* Zr2Au (I4/mmm): WC mean Fermi velocity 4.202 10⁵ m/s